DFT results

With HSE06, we obtain for Ga on Si's site next to P on Si's site in α-quartz SiO2 [P3221] (charge +1, spin 1/2, about C1 symmetry, nucleus: O with 2 Si at 1.59 to 1.64 Å, 2.59 Å from the atom with the most spin) (remark: HSE06, which gave the structure, may spread the hole too far) a ¹⁷O A_iso of -1.34 MHz, a ¹⁷O anisotropic HFCC A_aniso (A∥ = A_iso + 2A_aniso) of -6.88 MHz, an electric quadrupole interaction constant eQV_zz/h of O-17 of -5.13 MHz, an asymmetry parameter η of 0.24, a N↑ − N↓ in the atom's Voronoi cell of 0.035 electrons and a s-orbital spin population in the atom's PAW sphere of 0.001 electrons.

Calculations on Ba-doped m-Hf0.5Zr0.5O2 (P21/c), 3.12 cat% Ba, with 1.56% compensating O vacancies (epitaxial constraint: polar phase (001), biaxial strain -2%, orientation of lowest energy for this phase, 1 SQS, Zr16Hf15BaO63) with r2SCAN (remark: not checked against measurements) yield an energy referenced to the polar Pca21 film of -29.6 meV per formula unit.

With PBEsol on HSE06 geometries, we obtain for an Al–F defect pair (AlTi–FO) in rutile TiO2 (charge -1, spin 1/2, about C1 symmetry, nucleus: F with 1 Al at 1.91 Å and 2 Ti at 2.18 to 2.20 Å, part of the defect, 4.44 Å from the atom with the most spin) a N↑ − N↓ in the atom's Voronoi cell of 0.000 electrons.

Calculations on a Ca–vacancy defect pair (CaHf–VO) in monoclinic HfO2 [No. 14] (charge -1, spin 1/2, on the O site with 3 Hf at a mean 2.08 Å, about C1 symmetry, nucleus: O with 4 Hf at 2.08 to 2.25 Å, 4.92 Å from the atom with the most spin) with DD-PBE0 on HSE06 geometries yield a ¹⁷O A_iso of -7.88 MHz, a ¹⁷O anisotropic HFCC A_aniso (A∥ = A_iso + 2A_aniso) of -1.33 MHz and a N↑ − N↓ in the atom's Voronoi cell of 0.010 electrons.

Calculations on an H atom (neighbours Ga at 1.71 Å (which has 3 O), Zn at 1.83 Å (3 O), Zn at 2.23 Å (4 O); nearest O at 2.40 and 2.59 Å) at an O vacancy holding one H (charge -1; as H on metal; the missing O was bonded to 2 Ga and 1 Zn; nearest metals Ga at 1.4 Å, Ga at 1.6 Å, Zn at 1.7 Å, Zn at 3.2 Å and Zn at 3.3 Å) in amorphous Ga-Zn oxide (Ga:Zn = 1:5) with LAK on r2SCAN geometries (remark: such values missed their lab check, which had only other elements; a learned potential made the glass; it may ionize in a larger cell; metals trap two of the electrons, and in HSE06 such forms are almost never as stable as charge +1) yield a ²H NMR quadrupolar coupling parameter C_Q of 0.035 MHz and an electric field gradient asymmetry parameter of 0.58.

With PBE0-D3(BJ)/SMD//B3LYP-D4, we obtain for the H3PO4-assisted hydrolysis of the Si–Si bond in the silicon cluster model Si(SiH3)3-SiH3 in aqueous solution (3 additional explicit H₂O, etchant at 1 mol L⁻¹, associative reaction path) (remark: this method missed its lab check; in ωB97M-V/SMD it lies below a neighboring minimum, so is no barrier from that side) a Gibbs activation energy ΔG‡ of TS1 measured from the separate reactants (2 H transfers with formation of the Si-O bond, 25 °C) of 141.9 kJ mol⁻¹ and a relative free energy of TS3 (2 H transfers, 25 °C, isolated reactants = 0) of 153.6 kJ mol⁻¹.

With ωB97M-V/SMD//B3LYP-D4 with no outer waters, we obtain for Hf(C3H2O4)(OH)(H2O)5⁺ (aq) (square antiprismatic, singlet, ligand bound by 2 carboxyl O; ligand, in any protonation state: malonate) a highest occupied molecular orbital (HOMO) energy of -10.090 eV, an energy of the lowest unoccupied molecular orbital (which may be diffuse) of 0.451 eV, a Gibbs energy of solvation in a continuum solvent of -488.9 kJ mol⁻¹ and an electric dipole moment with respect to the center of mass of 20.77 D.

With RPBE, we obtain for PtAl2 [No. 225] (C1 (fluorite) structure, hydrostatic pressure held at 8 GPa, pulled along [111] with the remaining stresses relaxed to that hydrostatic state, stress and strain zeroed after pressurization) (remark: not checked against measurements; in r2SCAN an instability sets in before the peak) a tensile σ_ideal (first true-stress peak) of 21.1 GPa and an ε_eng at peak tensile stress of 32.5 %.

With PBEsol on r2SCAN geometries, we obtain for Si migration by the vacancy mechanism in Ag [Fm-3m] (on Ag's site, paired with a vacancy of Ag) (remark: not checked against measurements) a 3D migration barrier of 0.48 eV, a highest saddle-point energy for solute jumps, relative to the most stable solute–vacancy pair of 0.48 eV and an impurity–vacancy binding energy (positive if attractive) of 0.01 eV.

With r2SCAN, we obtain for an O atom (bonded to 1 Ga and 2 Zn; 3.66 Å from the defect) at interstitial H (charge -1; as a hydroxyl; nearest metals Zn at 2.5 Å, Ga at 2.5 Å, Zn at 2.6 Å, Ga at 2.7 Å and Zn at 2.8 Å) in amorphous mixed oxide of indium, gallium and zinc in the atomic proportions 1:1:2 (remark: not checked against measurements; a learned potential made the glass; metals trap two of the electrons, and in HSE06 such forms are almost never as stable as charge +1; includes a lasting rearrangement of the glass; without the cell's charged background, about 0.2 eV higher per unit of positive charge; with the core hole its sign may differ) an initial-state O 1s binding energy relative to the average for oxygen in the defect-free film of -0.23 eV and an O 1s binding energy shift in the initial-state approximation, relative to the same atom without the defect of 0.04 eV.

With r2SCAN+rVV10 on rescaled rev-vdW-DF2 geometries, we obtain for substitutional Ag at the Ti site 3.8 Å below the Si/Ti-terminated Ti5Si3(0001) surface (remark: the same calculation in rev-vdW-DF2 missed its lab check on pure metals; the slab may have a lower magnetic state) a substitutional energy of Ag at the Ti site (μ_Ag and μ_Ti from the pure solids) of 2.34 eV.

Calculations on an O atom (bonded to 2 In, 1 Ga and 1 Zn; 2.99 Å from the defect) at an O vacancy holding two H (charge 0; as two H on metals; the missing O was bonded to 2 Ga and 1 Zn; nearest metals Zn at 1.7 Å, Ga at 1.9 Å, Ga at 2.1 Å, Ga at 3.1 Å and Zn at 3.3 Å) in amorphous mixed oxide of indium, gallium and zinc in the atomic proportions 1:2:1 with r2SCAN (remark: not checked against measurements; a learned potential made the glass; with the core hole its sign may differ) yield an initial-state O 1s binding energy relative to the average for oxygen in the defect-free film of 0.12 eV and an O 1s binding energy shift in the initial-state approximation, relative to the same atom without the defect of 0.18 eV.

With PBEsol on rescaled r2SCAN geometries, we obtain for a freestanding 1.28-nm-thick (100)-oriented thin film of NiSi [No. 62] (20 atomic layers, Si termination top and bottom, bulk-truncated d_12(Si–Ni) = 0.87 Å, ordered Cl adatoms (5.4 nm⁻²) on the top face only, 300 K, I ∥ [001]) (remark: not checked against measurements) a width-normalized ballistic conductance at ΔE_F = -0.2 eV of 5.64 G₀/nm, a width-normalized ballistic conductance at ΔE_F = -0.1 eV of 5.27 G₀/nm, a width-normalized ballistic conductance at ΔE_F = +0.1 eV of 5.53 G₀/nm and a width-normalized ballistic conductance at ΔE_F = +0.2 eV of 6.45 G₀/nm.

With TASK on r2SCAN geometries, we obtain for Cl_O-doped MgZnO2 (Pmc2_1, 1.56% of O sites, 6.6×10^20 cm^-3) (ordered alloy, periodic array of neutral dopants, site beside 2 Mg and 2 Zn, at the undoped r2SCAN lattice, site symmetry m, no spin-orbit coupling) (remark: not checked against measurements; another form is close in energy, and other methods may prefer it) an energy shift upon doping of the lowest component of the split valence band maximum of -0.050 eV, a VBM spectral weight (lowest split component) of 33 %, a doping-induced shift of the second-lowest sublevel of the split valence band edge of 0.024 eV and a spectral weight of the second-lowest sublevel of the split valence band edge of 58 %.

Calculations on HCOO on chd-precovered Ru(0001) (1.9 chd/nm²) (1.59 nm² cell, chd: 1,3-cyclohexadiene) with rev-vdW-DF2 yield a shortest adsorbate-to-substrate O–Ru bond distance of 2.14 Å, an adsorbate O–C bond length of 1.27 Å and an adsorbate C–H bond length of 1.11 Å.

With HSE06 ΔSCF, we obtain for a Hf atom (bonded to 8 O at 2.09 to 2.75 Å; 1.8 Å from the defect's centre; 1.2 Å into the amorphous HfO2 from the interface) at an O vacancy (charge +2; 1.9 Å into the amorphous HfO2 from the interface) in a stack of amorphous InGaZnO4 with an amorphous HfO2 overlayer (remark: atoms' shifts narrowly missed their lab check; one small model of the interface; includes a wider rearrangement of the stack; atoms move off their sites; the defect has rebonded away from its first site; the frozen core made Hf's shifts 21% too large in test molecules) a Hf 4f chemical shift from the average binding energy in the bulk-like region of the amorphous HfO2 in the absence of the defect of 0.46 eV.